SevenNet-l3i5+D3(BJ) (machine-learned potential) gives Na2TaNbO6 [R3] (remark: doubtful: the cell and its end members may not have kept one structure) a formation energy referenced to the R3c phases of NaNbO3 and NaTaO3 of 2.846 meV/atom.